Formula, Space group, Functional, Density of states within about 0.2 eV of the Fermi level [states/eV per atom]
Pd2BaGe, P63/mmc, BLYP, 0.617